r2SCAN+rVV10 predicts that YTl2P2S7 in C2/c, monoclinic has an E above hull of 0.0 meV atom⁻¹, a cohesive energy per atom of 4.03 eV per atom, a D_calc of 4.38 g/cm^3 and an energy of formation including the spin-orbit interaction of -0.865 eV per atom.
DFT (r2SCAN) gives In2ZnNi2 in Immm, orthorhombic a ρλ figure of merit along the worst transport axis of 15.7 ×10⁻¹⁶ Ω m².
DFT (r2SCAN) gives Cu3Sc2 in Fdd2, orthorhombic a color coordinate L* of 81, a CIELAB a* of 3, a colour coordinate b* of 17 and a CIELAB chroma C* of 17.
DFT (r2SCAN) gives AlInBa2 in Amm2, orthorhombic an imaginary part of the interband dielectric function at 3 eV of 9.7 and an imaginary part of the interband dielectric function at 5 eV of 4.2.
DFT (r2SCAN) predicts that Ga2RhLa in Cmcm, orthorhombic has a plasma energy of 3.94 eV, a vF,rms of 4.89 ×10⁵ m/s, a ρ·λ of 16.3 ×10⁻¹⁶ Ω m², a smallest intraband plasma frequency of 3.78 eV, a largest principal plasma frequency of 4.18 eV and an electrical resistivity times electron mean free path (ρ·λ) for transport along the best axis of 14.5 ×10⁻¹⁶ Ω m².
DFT (r2SCAN) predicts that Ir5Rh4 in I4/mmm, tetragonal has a C11 of 625 GPa, a C12 of 150 GPa, a C13 of 226 GPa, a C33 of 554 GPa, a C44 of 239 GPa and a C66 of 162 GPa.
DFT (r2SCAN) predicts that AlY3Si2 in Pnma, orthorhombic has a Bader partial charge averaged over Y sites of 1.49 e, a Bader partial charge averaged over Al sites of 0.52 e and a Bader partial charge averaged over Si sites of -2.50 e.
r2SCAN+U gives Ti3Ni3Te2O16 in Cm, monoclinic a Bader partial charge averaged over Ni sites of 1.44 e, a Bader partial charge averaged over Ti sites of 2.38 e, a Bader partial charge averaged over Te sites of 3.43 e and a Bader partial charge averaged over O sites of -1.14 e.